{"formula": "rutile TiO2", "sg": "P42/mnm", "case": "Au on Ti's site, charge -3, atom: O with 2 Ti at 1.86 Å and 1 Au at 2.09 Å, 2.1 Å from the defect", "xc": "PBEsol ΔSCF on r²SCAN geometries", "remark": "such values missed their lab check", "O 1s core-level binding energy shift from the defect-free crystal [eV]": 0.39}
{"formula": "amorphous In-Ga oxide (In:Ga = 1:2)", "case": "O atom (neighbours Ga at 1.86 Å (which has 4 O), Ga at 1.86 Å (4 O), In at 2.19 Å (5 O); 3.72 Å from the defect) at an O vacancy (charge 0; the missing O was bonded to 1 In and 2 Ga; nearest metals Ga at 1.6 Å, In at 1.7 Å, Ga at 1.9 Å, Ga at 3.0 Å and Ga at 3.4 Å)", "xc": "r²SCAN ΔSCF", "remark": "not checked against measurements; a learned potential made the glass", "O 1s core-level shift (CLS) from the mean O binding energy in the pristine film [eV]": 0.27}
{"formula": "amorphous In-Ga-Zn-O (In:Ga:Zn = 1:4:1)", "case": "O atom (neighbours Ga at 1.85 Å (which has 4 O), Ga at 1.98 Å (5 O), In at 2.20 Å (6 O), Zn at 2.24 Å (5 O)), undefected host, quenched structure no. 3", "xc": "r²SCAN ΔSCF", "remark": "not checked against measurements; a learned potential made the glass", "O 1s core-level shift (CLS) from the mean O binding energy in the pristine film [eV]": 0.46}
{"formula": "bare, unpassivated (10-10) GaN", "case": "O atom (in O4Ru; bonded to Ru) of reacted RuO4 (split into O3Ru (on Ga and N) and O (on Ga)), θ = 1.01 nm⁻²", "xc": "HSE06 ΔSCF on r²SCAN+rVV10 geometries", "remark": "not checked against measurements; other products may be lower; less sure, as electrons probably drifted into a level that the hole pulls down", "O 1s core-electron binding energy shift (ΔCEBE) relative to O bound to Ru in an isolated RuO4 molecule [eV]": -3.87}
{"formula": "Ga-Zn-O in the amorphous phase (Ga:Zn at. ratio 5:1)", "case": "O atom (of a hydroxyl; neighbours Ga at 1.99 Å (which has 5 O), Zn at 2.07 Å (5 O), Zn at 2.16 Å (3 O); H at 0.973 Å; 0.97 Å from the defect) at interstitial H (charge -1; as a hydroxyl; nearest metals Zn at 2.5 Å, Ga at 2.5 Å, Zn at 2.6 Å, Ga at 2.8 Å and Ga at 3.0 Å)", "xc": "HSE06 ΔSCF on r²SCAN geometries", "remark": "a learned potential made the glass; metals trap two of the electrons; without the cell's charged background, about 0.2 eV higher per unit of positive charge", "O 1s core-level shift (CLS) from the mean O binding energy in the pristine film [eV]": 0.92}
{"formula": "zircon (ZrSiO4)", "case": "P_{Si}–N_{O}, charge 0, atom: O with 1 P at 1.57 Å and 2 Zr at 2.21 to 2.31 Å, 1.6 Å from the defect", "xc": "PBEsol ΔSCF on r²SCAN geometries", "remark": "such values missed their lab check", "O 1s core-level binding energy shift from the defect-free crystal [eV]": 0.60}
{"formula": "Ga-Zn-O in the amorphous phase (Ga:Zn at. ratio 1:1)", "case": "O atom (of those within 4 Å) whose 1s level changes most at an O vacancy holding one H (charge +1)", "xc": "HSE06 ΔSCF on r²SCAN geometries", "remark": "not checked against measurements; a learned potential made the glass; without the cell's charged background, about 0.2 eV higher per unit of positive charge; some sites include a lasting rearrangement of the glass", "average O 1s binding energy shift of 24 sites with respect to the O average in the defect-free film [eV]": 0.31, "Eb(O 1s, lowest of 24 sites) − Eb(O 1s, defect-free film mean) [eV]": -0.57, "highest O 1s core-level shift among 24 sites, relative to the mean O 1s binding energy of the defect-free film [eV]": 0.93, "ΔEB(O 1s) averaged over the 9 sites with a first coordination shell of 2 Ga and 1 Zn, measured from the mean O value in the film without defects [eV]": 0.30, "ΔEB(O 1s) averaged over the 6 sites with a first coordination shell of 2 Ga and 2 Zn, measured from the mean O value in the film without defects [eV]": 0.44, "average O 1s binding energy shift of the 4 O atoms coordinated by 3 Ga, with respect to the O average in the defect-free film [eV]": 0.55}
{"formula": "α-SnO", "sg": "P4/nmm", "case": "N on O's site next to interstitial H, charge 0, atom: O with 4 Sn at 2.10 to 2.26 Å, 4.0 Å from the defect", "xc": "r²SCAN ΔSCF", "remark": "such values missed their lab check", "O 1s core-level binding energy shift from the defect-free crystal [eV]": 0.34, "O 1s initial-state CLS vs. defect-free bulk [eV]": 0.26, "final-state relaxation contribution to the O 1s BE shift from the perfect-lattice value [eV]": 0.08}